DFT results

Task: estimate the r2SCAN+rVV10 result for TiI4 adsorbed on Si(111), with one H on each top Si atom (coverage 0.87 per nm², intact).
Answer: shortest non-bonded adsorbate I to surface H distance 3.26 Å and largest change in I–Ti bond distance upon adsorption 0.001 Å